Ge(111), with one Br on each top Ge atom, etch step (*Ge)2GeBr2 + H2O(g) → (*Ge)GeBr2(OH) + *GeH (H2O breaking the Ge-Ge back bond; once the site has reacted with 1 Br2), 1.25 nm² cell by r²SCAN+rVV10 (remark: an adsorbed atom starts beneath the surface; includes the strain of a crowded layer; other bonds change too; the saddle covers only a later part of the step) => interatomic Ge-O distance in the activated complex (bond made by the reaction) 1.85 angstrom, interatomic Ge-H distance in the activated complex (bond made by the reaction) 1.86 angstrom, O-H separation at the saddle point (bond broken in the reaction) 1.30 angstrom, Ge-Ge distance at the transition state, a bond that the reaction breaks 4.78 angstrom, ω<sub>imag</sub> at the TS, lower bound on its absolute value 1201 cm^-1